Simulation summary

| Formula | Space group | Functional | Remark | Result |
|---|---|---|---|---|
| Hf2SiAsTe2 | P-4m2 | r²SCAN+rVV10 | metallic, and in good metals electrons carry most of the heat | Wiedemann–Franz estimate of the electron thermal conductivity in r2SCAN at 300 K 45 W/mK; Pugh ratio (K/G) 1.39; speed of sound (longitudinal) 3.40 km s⁻¹; transverse speed of sound 2.06 km s⁻¹; mean sound velocity vm 2.28 km s⁻¹; T_Debye 239 K; minimum lattice thermal conductivity κ_min 0.52 W/mK |
| YRu2Ge2 | I4/mmm | r²SCAN | metallic, and in good metals electrons carry most of the heat | electronic heat conductivity λe at 300 K by the Wiedemann–Franz–Lorenz law 36 W/mK; Pugh ratio (K/G) 2.18; speed of sound (longitudinal) 5.37 km s⁻¹; transverse speed of sound 2.86 km s⁻¹; mean sound velocity vm 3.20 km s⁻¹; T_Debye 365 K; minimum lattice thermal conductivity κ_min 0.91 W/mK |
| TiTa2VC4 | P2/m | r²SCAN | metallic, and in good metals electrons carry most of the heat | PBEsol Wiedemann-Franz electronic thermal conductivity κel at 300 K 27 W/mK; Pugh ratio (K/G) 1.28; speed of sound (longitudinal) 7.57 km s⁻¹; transverse speed of sound 4.68 km s⁻¹; mean sound velocity vm 5.16 km s⁻¹; T_Debye 704 K; minimum lattice thermal conductivity κ_min 2.0 W/mK |
| VFe2Ni | P4/mmm | r²SCAN | metallic, and in good metals electrons carry most of the heat | PBEsol Wiedemann-Franz electronic thermal conductivity κel at 300 K 41 W/mK; Pugh ratio (K/G) 2.14; speed of sound (longitudinal) 5.96 km s⁻¹; transverse speed of sound 3.20 km s⁻¹; mean sound velocity vm 3.57 km s⁻¹; T_Debye 469 K; minimum lattice thermal conductivity κ_min 1.3 W/mK |
| Sr2Ga3Al | P-6m2 | r²SCAN | metallic, and in good metals electrons carry most of the heat | electronic heat conductivity λe at 300 K by the Wiedemann–Franz–Lorenz law 24 W/mK; Pugh ratio (K/G) 1.32; speed of sound (longitudinal) 4.62 km s⁻¹; transverse speed of sound 2.84 km s⁻¹; mean sound velocity vm 3.13 km s⁻¹; T_Debye 314 K; minimum lattice thermal conductivity κ_min 0.65 W/mK |
| LaGaAl3 | I4mm | r²SCAN | metallic, and in good metals electrons carry most of the heat | electronic heat conductivity λe at 300 K by the Wiedemann–Franz–Lorenz law 35 W/mK; Pugh ratio (K/G) 2.20; speed of sound (longitudinal) 5.11 km s⁻¹; transverse speed of sound 2.72 km s⁻¹; mean sound velocity vm 3.04 km s⁻¹; T_Debye 330 K; minimum lattice thermal conductivity κ_min 0.78 W/mK |
| ScNi6P4 | P-6m2 | r²SCAN | metallic, and in good metals electrons carry most of the heat | electronic heat conductivity λe at 300 K by the Wiedemann–Franz–Lorenz law 21 W/mK; Pugh ratio (K/G) 2.70; speed of sound (longitudinal) 6.51 km s⁻¹; transverse speed of sound 3.24 km s⁻¹; mean sound velocity vm 3.64 km s⁻¹; T_Debye 475 K; minimum lattice thermal conductivity κ_min 1.4 W/mK |
| Sc3PdGa3Ge2 | P-62m | r²SCAN | metallic, and in good metals electrons carry most of the heat | electronic heat conductivity λe at 300 K by the Wiedemann–Franz–Lorenz law 13 W/mK; Pugh ratio (K/G) 2.34; speed of sound (longitudinal) 5.04 km s⁻¹; transverse speed of sound 2.63 km s⁻¹; mean sound velocity vm 2.95 km s⁻¹; T_Debye 338 K; minimum lattice thermal conductivity κ_min 0.85 W/mK |
| Zr3InN | Cmcm | r²SCAN | metallic, and in good metals electrons carry most of the heat | electronic heat conductivity λe at 300 K by the Wiedemann–Franz–Lorenz law 22 W/mK; Pugh ratio (K/G) 1.71; speed of sound (longitudinal) 5.76 km s⁻¹; transverse speed of sound 3.30 km s⁻¹; mean sound velocity vm 3.67 km s⁻¹; T_Debye 413 K; minimum lattice thermal conductivity κ_min 0.98 W/mK |
| ThIrSi3 | I4mm | r²SCAN | metallic, and in good metals electrons carry most of the heat | electronic heat conductivity λe at 300 K by the Wiedemann–Franz–Lorenz law 18 W/mK; Pugh ratio (K/G) 2.23; speed of sound (longitudinal) 4.97 km s⁻¹; transverse speed of sound 2.63 km s⁻¹; mean sound velocity vm 2.94 km s⁻¹; T_Debye 336 K; minimum lattice thermal conductivity κ_min 0.84 W/mK |
| YRh2 | Fd-3m | r²SCAN | metallic, and in good metals electrons carry most of the heat | electronic heat conductivity λe at 300 K by the Wiedemann–Franz–Lorenz law 30 W/mK; Pugh ratio (K/G) 2.53; speed of sound (longitudinal) 5.24 km s⁻¹; transverse speed of sound 2.66 km s⁻¹; mean sound velocity vm 2.98 km s⁻¹; T_Debye 342 K; minimum lattice thermal conductivity κ_min 0.87 W/mK |
| LaIn2Ge2 | P-3m1 | r²SCAN | metallic, and in good metals electrons carry most of the heat | electronic heat conductivity λe at 300 K by the Wiedemann–Franz–Lorenz law 11 W/mK; Pugh ratio (K/G) 2.60; speed of sound (longitudinal) 3.71 km s⁻¹; transverse speed of sound 1.87 km s⁻¹; mean sound velocity vm 2.10 km s⁻¹; T_Debye 210 K; minimum lattice thermal conductivity κ_min 0.47 W/mK |
| LaPdGa2Si | Imm2 | r²SCAN | metallic, and in good metals electrons carry most of the heat | PBEsol Wiedemann-Franz electronic thermal conductivity κel at 300 K 25 W/mK; Pugh ratio (K/G) 2.15; speed of sound (longitudinal) 4.78 km s⁻¹; transverse speed of sound 2.56 km s⁻¹; mean sound velocity vm 2.86 km s⁻¹; T_Debye 319 K; minimum lattice thermal conductivity κ_min 0.77 W/mK |
| HfTi2C3 | P-3m1 | r²SCAN | metallic, and in good metals electrons carry most of the heat | electronic heat conductivity λe at 300 K by the Wiedemann–Franz–Lorenz law 55 W/mK; Pugh ratio (K/G) 1.34; speed of sound (longitudinal) 8.02 km s⁻¹; transverse speed of sound 4.90 km s⁻¹; mean sound velocity vm 5.41 km s⁻¹; T_Debye 726 K; minimum lattice thermal conductivity κ_min 2.0 W/mK |
| Sc2HfInC | P4/mmm | r²SCAN | metallic, and in good metals electrons carry most of the heat | electronic heat conductivity λe at 300 K by the Wiedemann–Franz–Lorenz law 30 W/mK; Pugh ratio (K/G) 1.24; speed of sound (longitudinal) 5.91 km s⁻¹; transverse speed of sound 3.68 km s⁻¹; mean sound velocity vm 4.06 km s⁻¹; T_Debye 457 K; minimum lattice thermal conductivity κ_min 1.1 W/mK |
| SmRuGe | P4/nmm | r²SCAN | metallic, and in good metals electrons carry most of the heat | electronic heat conductivity λe at 300 K by the Wiedemann–Franz–Lorenz law 13 W/mK; Pugh ratio (K/G) 1.95; speed of sound (longitudinal) 4.32 km s⁻¹; transverse speed of sound 2.38 km s⁻¹; mean sound velocity vm 2.66 km s⁻¹; T_Debye 289 K; minimum lattice thermal conductivity κ_min 0.67 W/mK |